* PtSn₂Se₆ (space group #164): r²SCAN+rVV10 theoretical smallest direct gap 1.231 eV
* Au₂Mg₂SrSi₂ (space group #166): rMS-RPBEl volume 21 Å³ per atom
* MgSc2S4 (space group R-3m): HSE06+D3(BJ) electron effective mass 1.56 electron masses
* Ni₂FeV (space group #123): BEEF-vdW (remark: doubtful) theoretical band gap 0.0 eV
* KClF₆ (space group #166), under biaxial strain of -0.8% in the (112̄0) plane: r2SCAN meta-GGA volume 15 Å³ per atom
* Al₅GaInAs₇ (space group #160): HSE06 hybrid DFT theoretical smallest direct gap 1.541 eV, shear modulus (Hill average) 42.06 GPa, Young's modulus (Hill average) 105.6 GPa, elastic constant C11 135.5 GPa, elastic constant C12 44.05 GPa, elastic constant C13 36.13 GPa
* VRb₂Br₅ (space group #107), uniaxial strain ∥ [001]: -0.8%: mBEEF magnetic moment 0.2 μB per atom
* VNb₂TaO₁₀ (space group #8), at 2 GPa: DFT (PBEsol) (remark: doubtful) electron effective mass 0.63 electron masses
* Pb3HgTe4 (space group P1), P1 order with 46% unlike pairs: DFT (PBEsol) formation energy -0.3 eV per atom
* rock-salt hafnium nitride: r2SCAN meta-GGA elastic constant C44 130.4 GPa, Poisson's ratio (Hill average) 0.255, longitudinal speed of sound in a polycrystal 6.109 km/s, transverse speed of sound in a polycrystal 3.502 km/s, elastic Debye temperature 513.5 K; vs experiment: C44 = 150 GPa (rock salt), Poisson's ratio = 0.25 (cubic), Debye temperature = 421 K (calorimetric)
* Sn₂V₃TiGe₂ (space group #156): PET-OMat-S (machine-learned potential) formation energy 0.0 eV per atom
* Al₃Mn₂RhHf₃ (space group #189): r2SCAN meta-GGA theoretical band gap 0.0 eV
* MnCsSb (space group #129): PBEsol+DMFT largest lasting moment of a d shell in the paramagnet 4.677 μB, largest instantaneous moment of a d shell 4.713 μB
* CoMn₂Cr (space group #225): r2SCAN meta-GGA theoretical band gap 0.0 eV
* PbN₃Br (space group #11): DFT (PBEsol) longitudinal speed of sound in a polycrystal 3.388 km/s, transverse speed of sound in a polycrystal 1.782 km/s, elastic Debye temperature 227.4 K
* Al₃InPAs₃ (space group #25), uniaxial strain ∥ [001]: -1.6%: HSE06 hybrid DFT longest distance from In to its first shell of neighbours 2.595 Å, mean transverse strain 0.538 %
* Rh4Ir2In2BC (space group I4/mmm), on the lattice of Rh4Ni2In2BC: vdW-DF-C09 density of states within about 0.2 eV of the Fermi level 0.477 states/eV per atom
* Pt₂ZrY (space group #123): PET-OMAD-S (machine-learned potential) formation energy -1.0 eV per atom
* AgBaPO₄ (space group #112): vdW-DF-C09 hole mass (harmonic mean over directions) 1.918 m_e, energy relative to the I-4 order 71.45 meV/atom
* ZnSbP (space group #160), using the HgSbP cell parameters: HSE06 hybrid DFT theoretical band gap 0.0 eV
* SnAgAu₂ (space group #123): HSE06 hybrid DFT volume 19 Å³ per atom
* Ni₅PtCoFe (space group #25): HSEsol theoretical band gap 0.0 eV
* AlCuMg₂S₄ (space group #121), using the Mg₂CuAlSe₄ cell parameters: r2SCAN meta-GGA bulk modulus 33 GPa
* Ag₂Ti₃ (space group #139): r2SCAN meta-GGA lattice constant a 3.193 Å, lattice constant c 16.61 Å, density 7.045 g/cm³, mean distance to the nearest neighbour 2.789 Å
* Fe₄Pd (space group #12): EAM (force field) bulk modulus 180 GPa
* CuCoAgIr (space group #156): DFT (PBEsol) formation energy 0.2 eV per atom
* Cu₂B₂S₃Se (space group #5), C2 site ordering, fraction of unlike pairs = 42%: HSE06 hybrid DFT energy relative to the C2 order with 50% unlike pairs 1.531 meV/atom
* Mn₄SiC₂As (space group #187): DFT-LDA (remark: not the ground state; doubtful) volume 10 Å³ per atom
* Mo4Ag3 (space group Fmmm): r2SCAN meta-GGA volume 16 Å³ per atom
* ZrLa₂MgO₆ (space group #148), under biaxial strain of +1% in the (0001) plane: r²SCAN+rVV10 volume 13 Å³ per atom
* Ti₇LaO₁₂ (space group #204): MACE-MPA-0 (machine-learned potential) shear modulus (Hill average) 44.65 GPa, Young's modulus (Hill average) 125.5 GPa, elastic constant C11 323.9 GPa, elastic constant C12 169.3 GPa, elastic constant C44 30.40 GPa, Poisson's ratio (Hill average) 0.405
* Zr3TiPd12 (space group P-3m1): SevenNet-0 (machine-learned potential) formation energy -0.8 eV per atom